Calculated properties

Compound & Symmetry & System & Functional & Result \\
\hline
Pt3CuAl2 & P4/mmm & - & r²SCAN+SOC & DOS near E$_F$ (about ±0.2 eV) 0.300 states/eV per atom \\
KMnF$_4$ (potassium tetrafluoromanganate(III)) & P2$_1$/c & neutral potassium self-interstitial ($\mathrm{K_{i}}$), 24 atoms per supercell & r2SCAN & total spin magnetic moment of the cell 17 μ_B; largest atomic spin magnetic moment 3.893 μ_B \\